Formula & System & Theory & Remark & Eth (thermochemical, 0 K) [eV] \\
\hline
dissociative ionization of gaseous ICN into CI + N⁺ + 2 e⁻ by electron impact & parent molecule: cyanogen iodide & PBE0-D3(BJ)//ωB97X-D3(BJ) & - & 22.92 \\
dissociation of an isolated CHF2CHF molecule into CHF2CF and H⁻ upon capture of a free electron & parent molecule: 1,2,2-trifluoroethyl radical & B2GP-PLYP-D3(BJ)//ωB97X-D3(BJ) & not checked against measurements & 3.63 \\
the gas-phase dissociative electron attachment e⁻ + VMe4 → VMe3⁻ + CH3 & - & r²SCAN-D4//ωB97X-D3(BJ) & not checked against measurements & 1.34 \\
the gas-phase dissociative electron attachment e⁻ + SiBrI → SiBr⁻ + I & - & PBE0-D3(BJ)//ωB97X-D3(BJ) & not checked against measurements & 1.52 \\
dissociative attachment process e + MoO2I → I + MoO2⁻ in the gas phase & - & PBE0-D3(BJ)//ωB97X-D3(BJ) & not checked against measurements & 1.15 \\
gas-phase dissociative electron attachment e⁻ + C6H5Cl → C6H4Cl (SMILES Clc1[c]cccc1) + H⁻ & parent molecule: chlorobenzene & B2GP-PLYP-D3(BJ)//ωB97X-D3(BJ) & not checked against measurements & 4.35 \\
gas-phase ion-pair formation e⁻ + Sn(iPr)(NMe2) → Sn(NMe2)⁺ + iPr⁻ + e⁻ & - & B2GP-PLYP-D3(BJ)//ωB97X-D3(BJ) & not checked against measurements & 8.65 \\
the gas-phase dissociative electron attachment e⁻ + LaCl3(C2H4) → LaCl3⁻ + C2H4 & - & r²SCAN-D4//ωB97X-D3(BJ) & not checked against measurements & -0.83 \\
the gas-phase ion-pair formation e⁻ + GaH2(AsH3) → GaH(AsH3)⁺ + H⁻ + e⁻ & - & CCSD(T)//ωB97X-D3(BJ) & not checked against measurements & 8.57 \\
gas-phase ion-pair formation e⁻ + BCl2(dmae) → BCl2⁻ + dmae⁺ (rearranged) + e⁻ & dmae: 2-dimethylaminoethoxo & ωB97M-V//ωB97X-D3(BJ) & not checked against measurements & 9.86 \\
the gas-phase ion-pair formation e⁻ + OEt → HCHO⁺ + CH3⁻ + e⁻ & parent molecule: ethoxyl radical & ωB97M-V//ωB97X-D3(BJ) & not checked against measurements; a structure keeps a stray imaginary mode & 11.30 \\
dissociation of an isolated IrF2Cl molecule into IrF2 and Cl⁻ upon capture of a free electron & - & ωB97M-V//ωB97X-D3(BJ) & not checked against measurements & -1.19 \\